1. Sc4Ga2O, film with its surfaces parallel to the (100) planes, ~8 Å thick, indexed on the ordered crystal's axes: PBEsol work function Φ 3.13 eV
2. CaNiAsN(100) surface [#129], 5.5 Å thick film: HSE06 (remark: doubtful: it includes the strain energy of another functional's geometry) surface energy per unit area 1.09 J m⁻²
3. FeB4O7 [#63], Mn substituting for Fe, on 1 of 4 sublattice sites: r²SCAN+rVV10 calculated width of the largest electronic gap close to E_F 0.981 eV, calculated energy separation between the highest filled and lowest empty states 0.867 eV
4. Ta4Co3IrGe4 [#6]: r2SCAN mean density of states in a window of roughly ±0.4 eV centred on E_F 0.436 states/eV per atom, E_mix (ref. TaCoGe and TaIrGe, both Pnma) 3.783 meV atom⁻¹
5. CoNiCu3(11-20) surface [#160], 6.2 Å thick film: r2SCAN calculated E_gap 0.00 eV
6. ZnMoF6 [#12], free-standing 2D crystal, N = 2 layers: LDA (VWN) maximum site-projected spin moment 1.236 μB
7. In5S7(110) surface [#12], 3.6 Å thick film: HSE06 calculated E_gap 0.00 eV
8. lithium orthoantimonate(110) surface [#13], 7.6 Å thick film: r2SCAN surface energy per unit area 1.73 J m⁻²
9. Ta2WMn, (100) film, about 9 Å thick ({110} on the underlying cubic axes), with Cu for the outermost Mn: r2SCAN mean density of states in a window of roughly ±0.2 eV centred on E_F 0.718 states/eV per atom
10. Hf3Ti3CoSb2 [#189]: HSE06 formation energy -0.41 eV/atom
11. antifluorite magnesium silicide(111) surface, 11.0 Å thick film: r2SCAN surface energy per unit area 0.68 J m⁻²
12. stannite-type Cu2HgSnTe4, Cd substituting for Cu, on 1 of 8 sublattice sites: PBEsol calculated energy separation between the highest filled and lowest empty states 0.000 eV
13. Be2Sn2PAs3 [#5]: HSE06 cell length a 12.45 Å, b-axis length 5.549 Å, unit-cell edge length c 5.548 Å, angle between the a and c axes of the conventional cell 116.3 deg
14. NaLiBe2As2(11-20) surface [#164], 3.8 Å thick film: LDA electron affinity (EA) 2.84 eV
15. NpIr2Si2(100) surface [#129], 8.2 Å thick film: r2SCAN (remark: not the ground state) net magnetic moment μ 0.79 μB per atom
16. HfTi4MoSi4 [P4/m]: PET-OMat-S (machine-learned potential) formation energy -0.72 eV/atom
17. In2Ga3N3As2 [Cm], (010) surface, 5.4 Å film: HISS calculated minimum direct energy gap 1.810 eV
18. ZrPtSe2Te2 [P3m1], neutral Zr vacancy (next to 6 Se), 36-atom cell: r²SCAN+rVV10 mean density of states in a window of roughly ±0.4 eV centred on E_F 0.323 states/eV per atom
19. VMo4Ge3 [#15], neutral antisite Mo on the vanadium sublattice, 32 atoms/cell: HSE06 mean density of states in a window of roughly ±0.4 eV centred on E_F 0.434 states/eV per atom
20. PdAuBi4 [P21/c], (001) surface, 10.2 Å film: r²SCAN+SOC work function Φ 4.03 eV
21. VW4Si3(101) surface [#140], 6.4 Å thick film: HISS (remark: doubtful: it includes the strain energy of another functional's geometry) surface energy per unit area 2.76 J m⁻²
22. Ag5Te2Se [#15]: PET-OMAD-S (machine-learned potential) volume per atom 25.0 A^3/atom
23. BaSb2B2O7 [#155]: PBEsol K_0 82 GPa
24. ZrPt2S2Se4 [#156]: rVV10 elastic constant C33 40.06 GPa, elastic constant C44 17.61 GPa, Hill-averaged Poisson ratio 0.247
25. InBP2(11-20) surface [#160], 9.1 Å thick film: HSE06 calculated E_gap 1.14 eV
26. mercuric selenide [#59]: PBEsol formation energy -0.15 eV/atom; vs measured: HgSe (F-43m): formation enthalpy = -59.5 kJ/mol, or -0.308 eV/atom (298 K)
27. A15 Mo3Si [Pm-3n]: HSE06 mean density of states in a window of roughly ±0.4 eV centred on E_F 0.402 states/eV per atom
28. V4AgTe8 [#119], neutral antisite Ag on the Te sublattice (4-fold site), 26 atoms/cell: HSE06 mean density of states in a window of roughly ±0.4 eV centred on E_F 0.263 states/eV per atom, spin polarisation near the Fermi level 4.72 %, total magnetization of the cell 14.41 μB, maximum site-projected spin moment 2.153 μB
29. Fe8Al [I4/mmm], Pt substituting for Fe (next to 1 Al and 13 Fe), 1 in 24: HSE06 mean density of states in a window of roughly ±0.4 eV centred on E_F 0.373 states/eV per atom, spin polarisation near the Fermi level -43.29 %, total magnetization of the cell 65.5 μB, maximum site-projected spin moment 3.072 μB
30. CsHg2TlTeSe3 [P1]: CAM-B3LYP strong-absorption onset (α = 10 μm⁻¹) 4.874 eV, R at 589 nm 14.03 %, RI at 589 nm 2.197, extinction coefficient at 589 nm 0.000, RI at 193 nm 2.424, extinction coefficient at 193 nm 1.348
31. SnGe7 [#6], P substituting for Ge (site 14 of 14), doped with 3.57% phosphorus: vdW-DF2 mean density of states in a window of roughly ±0.4 eV centred on E_F 0.152 states/eV per atom
32. InGa4PSb4 [R3m]: PET-OMat-S (machine-learned potential) (remark: without LO-TO splitting) top zone-centre optical mode 297 cm-1